Compound; Space group; Method; Remark; Formation energy per atom [eV/atom]
CN4Nb5; R-3m; LDA; -; -1.44
Cd5HgS6; P3m1; PBE; doubtful: it includes the strain energy of another functional's geometry; -0.53
BaO6SrZr2; Pmm2; PBEsol; -; -3.35
Ga5Hg; P-6m2; PBEsol; -; 0.05
BiInO6Sc2; Cm; PBE; doubtful: it includes the strain energy of another functional's geometry; -2.37
Al2LuO6Y; Fm-3m; PBE; -; -3.14
Cu2OS; P21/m; PBE; doubtful: it includes the strain energy of another functional's geometry; -0.19
AlGaInSb3; Imm2; PET-OMAD-S (machine-learned potential); -; -0.10
AlHfN3Zr; P3m1; r2SCAN+rVV10; doubtful: it includes the strain energy of another functional's geometry; -1.77
ZnSiN2; P-6m2; PET-OMat-S (machine-learned potential); doubtful: it includes the strain energy of another functional's geometry; 0.40
Nb2O8Sr3; R-3m; PBE; doubtful: it includes the strain energy of another functional's geometry; -2.93
Pt5S3Se7; Cm; optB86b-vdW; doubtful: it includes the strain energy of another functional's geometry; -0.40
Cd3S2Se; I-4m2; PET-MAD-S 1.6 (machine-learned potential); -; -0.80
Al2As5Ga2In; Cm; revTPSS; -; -0.33
WTi2VO8; Cmm2; r2SCAN+rVV10; doubtful: it includes the strain energy of another functional's geometry; -2.94
CuEuO4Sr; I4mm; r²SCAN; -; -2.23
BaPbRu2O6; I-42m; PBEsol; -; -1.43
CoNiRu; P3m1; PBE; doubtful: it includes the strain energy of another functional's geometry; 0.16
MgCdSn2O4; P4mm; rev-vdW-DF2; -; -1.57
In2Ga5As2Sb5; Cm; PET-OMat-S (machine-learned potential); -; -0.15
Co3Fe13; P4/mmm; LDA; doubtful: it includes the strain energy of another functional's geometry; 0.02
NbSiCSn; Pmm2; PBE; doubtful: it includes the strain energy of another functional's geometry; 0.49
BiP3Se2Te4; Imm2; PW91; doubtful: it includes the strain energy of another functional's geometry; 0.19
S3Sn2Te; P3m1; PET-OMAD-S (machine-learned potential); doubtful: it includes the strain energy of another functional's geometry; -0.31